{"formula": "HgZnSeTe", "sg": "P3m1, No. 156", "case": "Hg_i^{×} center, simulation box of 36 atoms", "xc": "r²SCAN", "calculated electronic gap between occupied and empty levels [eV]": 0.000}